First-principles data

Within HSE06 ΔSCF on r2SCAN+rVV10 geometries, a surface O atom (bonded to 2 Hf, and to B of the adsorbate; 0.1 Å above the adsorbate-free surface's top heavy atom; one of 2 alike) beside reacted BF3 (split into BF2 (on Hf and O) and F (on Hf)) on bare m-HfO2(001) surface (at a coverage of 0.95/nm²) (remark: its lab check passed, but had no case like this; the surface is metastable, as it has a lower form; other products may be lower) is found to have an O 1s BE (vs. E_vac of the adsorbate-free surface, one-point calibration to experiment) of 536.74 eV and a ΔBE(O 1s) vs. the substrate peak of 0.70 eV.